Simulation summary

Formula & Symmetry & System & Theory & Lowest optical phonon at the zone centre (negative if imaginary) [cm⁻¹] \\
\hline
MgZnO2 & Pmc21, No. 26 & under uniaxial strain of -0.8% in the [100] direction & PET-MAD-S 1.6 (machine-learned potential) & 97.45 \\